Calculated properties

- AgCe₂CsS₅ [I4/mcm]: r2SCAN+rVV10 shifted to the HSE06 gap static refractive index n(0) 3.24, clamped-ion dielectric permittivity ε(∞) 10.5, index of refraction n for 589 nm light 2.83, optical anisotropy Δn in the long-wavelength limit 0.338, birefringence (λ = 589 nm) 0.211, optical absorption edge at 1 μm⁻¹ (direct transitions only) 1.20 eV
- Sn₃AuCa₃ [C2/m]: DFT (r2SCAN) Au 5d electron count per atom (filled states) 9.7, gold 5d band centre (filled states only, Fermi level at zero) -4.92 eV, Sn 5s electron count per atom (filled states) 1.6, tin 5s band centre (filled states only, Fermi level at zero) -7.43 eV, Sn 5p electron count per atom (filled states) 3.6, tin 5p band centre (filled states only, Fermi level at zero) -2.27 eV